{"compound": "cubic Laves phase CaIr2", "system": "neutral B interstitial, periodic cell with 24 atoms", "method": "DFT (PBEsol)", "maximum change in position of a host atom [Å]": 0.585}
{"compound": "Na2MgMn3O8", "space_group": "R-3m", "method": "DFT (PBE)", "electron band mass [m_0]": 1.47}